First-principles data

crystal & space group & case & functional & remark & result & lab value \\
\hline
GaAlBAs3 & P3m1 & +3% biaxial strain in the (0001) plane & r²SCAN & - & volume 21 Å³/atom & - \\
CoAsTe & Pmn21 & - & r²SCAN & - & bulk modulus B 114 GPa & - \\
AlHfTaO6 & P42nm & - & r²SCAN+D3(BJ)-ATM & - & volume 11 Å³/atom & - \\
NaLi2BiI6 & R3 & - & r²SCAN & - & formation energy per atom -1.2 eV/atom & - \\
BaTiAs2 & P63/mmc & +3.6% biaxial strain in the (0001) plane & MS2 & doubtful & DOS within ~0.2 eV of E$_{F}$ 0.270 states/eV per atom & - \\
W$_{8}$SiGe$_{3}$ & P422 & - & PBEsol & without LO-TO splitting & ω$_{max}$(Γ) 445 cm^-1 & - \\
zinc zirconate (ZnZrO$_{3}$) & R-3 & - & LDA+U & - & CBM effective mass 2.24 m0 & - \\
Mg$_{4}$AsPN$_{6}$ & Cm & - & r²SCAN & - & ε$_{s}$ 9 & - \\
ZnIrLa & P-6m2 & under uniaxial strain of +0.8% in the [1-100] direction & LDA & - & DOS within ~0.2 eV of E$_{F}$ 0.453 states/eV per atom; average v$_{F}$ 4.234 10⁵ m/s; strain-induced change in total energy 0.067 meV atom⁻¹; axial stress under uniaxial loading (tensile positive) 0.032 GPa & - \\
RhRu & P-6m2 & - & PBEsol & - & stiffness matrix element C13 194.4 GPa; stiffness matrix element C33 618.8 GPa; stiffness matrix element C44 119.8 GPa; VRH Poisson's ratio 0.290; isotropic aggregate V$_{P}$ 6.511 km/s; transverse acoustic velocity v$_{T}$ in polycrystalline form 3.540 km/s & - \\
ZnSb$_{2}$ & Pna2$_{1}$ & - & HSE06 & - & volume 32 Å³/atom & - \\
MgSr$_{2}$S$_{3}$ & P-3m1 & - & r²SCAN & - & formation energy per atom -2.2 eV/atom & - \\
LuAlO3 & Imma & - & PBEsol & doubtful: two programs disagree under PBEsol & ε$_{s}$ 36 & LuAlO3 (orthorhombic, Pnma): static permittivity = 12 (film, accumulation capacitance) \\
Al$_{2}$In$_{3}$As$_{3}$Sb$_{2}$ & R3m & - & HLE17 & - & calculated VBM–CBM gap 0.0 eV & - \\
ZnLiBO$_{3}$ & P-1 & - & MACE-MPA-0+D3(BJ) (machine-learned potential) & - & formation energy per atom -2.2 eV/atom & - \\
Ga2AlAs3 & C2221 & - & r²SCAN+D4+SOC & - & hole effective mass m$_{h}$* harmonically averaged over directions 0.164 m0 & - \\